O vacancy with added 2 H near the interface of amorphous Al2O3 on ZnO(11-20), 0.5 angstroms inside the ZnO from interface 1 / HSE06 (remark: one site in one model; one charge is only metastable; this method missed its lab check) / +2/+1 trap level above the ZnO valence band edge: 5.32 eV / +2/0 trap level above the ZnO valence band edge: 3.15 eV